Computed values

| compound | space group | theory | density of states at the Fermi level [per eV per atom] |
|---|---|---|---|
| Rb4Ce3HfSe8 | R-3m | r2SCAN+rVV10 | 0.48 |